Within r2SCAN, a Pd interstitial in ordered Hf₀.₅Zr₀.₅O₂ [No. 4] (an ordered alloy) is found to have a d_min(Pd–Zr), q = -4 of 2.34 Å.